Simulation summary

HSE06 hybrid DFT run on baddeleyite-type HfO2, pair made of a W dopant on a Hf site and a Si dopant on a Hf site, charge +1, spin 1/2, about C1 symmetry, nucleus: Hf with 7 O at 2.07 to 2.24 Å, 3.47 Å from the atom with the most spin (remark: hardly checked against measurements for such a metal; the isotropic part lacks core polarization) finished: isotropic component of the ¹⁷⁷Hf hyperfine tensor = 9.80 MHz, ¹⁷⁷Hf anisotropic hyperfine parameter b (A∥ = a + 2b) = 0.57 MHz
r2SCAN on HSE06 geometries run on ordered Hf0.5Zr0.5O2 in Pc, pair made of a N dopant on an O site and a F dopant on an O site, polar orthorhombic phase, Hf and Zr in alternate (001) planes, charge +1, spin 1/2, on the O site with 1 Hf and 2 Zr at a mean 2.11 Å and the O site with 2 Hf and 1 Zr at a mean 2.11 Å, about C1 symmetry, nucleus: Hf with 5 O at 2.04 to 2.20 Å, 1 N at 2.17 Å and 1 F at 2.31 Å, 2.17 Å from the atom with the most spin (remark: this charge is never the stable one; the isotropic part lacks core polarization) finished: isotropic component of the ¹⁷⁷Hf hyperfine tensor = -19.5 MHz, ¹⁷⁷Hf anisotropic hyperfine parameter b (A∥ = a + 2b) = -0.79 MHz